Calculated properties

| Compound | Space group | Case | Theory | Calculated band gap [eV] | lab value |
|---|---|---|---|---|---|
| PbCrF6 | R-3m | - | r2SCAN+rVV10 | 0.00 | - |
| BaSiSb2O8 | C2/m | - | DD-r2SCANH | 5.17 | - |
| NaSrHgBi | F-43m | -3% biaxial strain in the (001) plane | hybrid DFT (HSE06) | 0.54 | - |
| SrSnO3 | Imma | +3.6% uniaxial strain along [010], other dimensions held | GLLB-SC | 3.54 | unstrained SrSnO3 (perovskite, Pnma): optical gap 4.06 eV |